Computed values

ZnO, nitrogen–copper complex (N_O–Cu_Zn), charge +3, spin 1/2, about Cs symmetry, nucleus: Zn with 3 O at 1.91 Å, 3.16 Å from the atom with the most spin, mean of 2 alike by HSE06 (remark: may be spin-contaminated; the isotropic part lacks core polarization) -> ⁶⁷Zn A-tensor principal value closest to zero 2.23 MHz, intermediate-magnitude principal value of the ⁶⁷Zn hyperfine tensor 2.34 MHz, largest-magnitude principal value of the ⁶⁷Zn hyperfine tensor 6.63 MHz